Simulation summary

Q: What does Stillinger-Weber (force field) give for zinc-blende ZnS in F-43m (under uniaxial strain of -0.5% in the [111] direction)?
A: The elastic strain energy is 0.103 meV per atom and the uniaxial stress σ (positive in tension) is -0.269 GPa.

Task: estimate the LAK result for ZB gallium arsenide ((001)-plane biaxial strain: +1.5%).
Answer: elastic strain energy 3.929 meV per atom and average in-plane stress (tensile positive) 1.550 GPa

Q: What does rigid-ion Morse (force field) give for hexagonal MgZnO2 in P-6m2 ((0001)-plane biaxial strain: -1%)?
A: The elastic strain energy is 2.045 meV per atom and the average in-plane stress (tensile positive) is -3.058 GPa.

Q: What does DFT (PBEsol) give for CuAl2-type AgIn2 ((001)-plane biaxial strain: +1%) (remark: doubtful)?
A: The elastic strain energy is 1.831 meV per atom.

Task: estimate the Tersoff (force field) result for B3 zinc oxide ((001)-plane biaxial strain: +1.2%).
Answer: elastic strain energy 1.450 meV per atom and average in-plane stress (tensile positive) 1.484 GPa

Task: estimate the EAM (force field) result for ZrW2 in Fd-3m (-0.5% biaxial strain in the (110) plane).
Answer: elastic strain energy 1.095 meV per atom and average in-plane stress (tensile positive) -1.907 GPa

Q: What does PET-OMAD-S (machine-learned potential) give for hexagonal SiSn in P63mc ((0001)-plane biaxial strain: +0.75%)?
A: The elastic strain energy is 1.101 meV per atom and the average in-plane stress (tensile positive) is 0.878 GPa.

Task: estimate the PET-OMAD-S (machine-learned potential) result for hexagonal titanium (Ti) in P6/mmm (under uniaxial strain of -1% in the [1-100] direction).
Answer: elastic strain energy 0.876 meV per atom and uniaxial stress σ (positive in tension) -1.650 GPa

Task: estimate the r2SCAN meta-GGA result for body-centered cubic molybdenum ([001], [110] shear strain component = +4.5%) (remark: doubtful).
Answer: elastic strain energy 10.68 meV per atom

Q: What does SevenNet-0 (machine-learned potential) give for rock-salt NbC in Fm-3m (+1.5% uniaxial strain along [001])?
A: The elastic strain energy is 3.845 meV per atom and the uniaxial stress σ (positive in tension) is 7.104 GPa.

Task: estimate the r2SCAN meta-GGA result for cubic rubidium telluride (under uniaxial strain of -1% in the [001] direction).
Answer: elastic strain energy 0.253 meV per atom and uniaxial stress σ (positive in tension) -0.150 GPa

Task: estimate the PBEsol+SOC result for Ag in Fm-3m (-0.75% biaxial strain in the (001) plane) (remark: doubtful: the k-mesh, or the interpolation on it, may be too coarse).
Answer: elastic strain energy 0.348 meV per atom and average in-plane stress (tensile positive) -0.508 GPa